| compound | space group | system | functional | resistivity times mean free path, ρλ (along c) [10⁻¹⁶ Ω m²] |
|---|---|---|---|---|
| RuCd2 | P4/mmm | on the lattice of RuIn2 | PBEsol | 10.29 |